Calculated properties

Task: estimate the r2SCAN+rVV10 result for As2GeTe4 (R3m).
Answer: G 24 GPa and Young's modulus E 59 GPa

Q: What does r2SCAN+rVV10 give for the (10-11) surface of Zr3Ta2Ga3 (P63/mcm)?
A: The workfunction is 3.7 eV.

Task: estimate the r2SCAN+rVV10 result for a (011)-oriented surface of Ba4BiS2 (Cmcm).
Answer: workfunction 2.2 eV

Q: What does r2SCAN+rVV10 give for a neutral La vacancy in La5AgSe8 (I-4) (La-rich)?
A: The E_f is 7.3 eV.

Task: estimate the DFT (r2SCAN) result for Sn2Sb2Te5 (P-3m1).
Answer: incompressibility 25 GPa

Task: estimate the r2SCAN+rVV10 result for AlIn7P8 (F-43m).
Answer: computed Eg 1.4 eV

Q: What does hybrid DFT (HSE06) give for Sr2F5 (Ibam)?
A: The computed Eg is 0.0 eV.

Q: What does DFT (r2SCAN) give for a (201)-oriented surface of Ba3F12Y2 (P4/mbm)?
A: The E_surf is 0.5 J/m2.

Task: estimate the DFT (r2SCAN) result for the (105) surface of La4GeSe3 (I4/mmm).
Answer: E_surf 0.8 J/m2

Task: estimate the r2SCAN+rVV10 result for the (110) surface of MgGa2SiN4 (I-42m) (remark: from the mean of two faces 0.9 eV apart).
Answer: electron affinity χ from a semilocal functional 2.95 eV and semi-local DFT ionization potential (IP) 6.10 eV

Task: estimate the DFT (r2SCAN) result for Bi16Gd15LaO48 (R3).
Answer: G 35 GPa and Young's modulus E 92 GPa

Task: estimate the DFT (r2SCAN) result for a (11-20)-oriented surface of Al2Ir3Ti (P-3m1).
Answer: workfunction 4.9 eV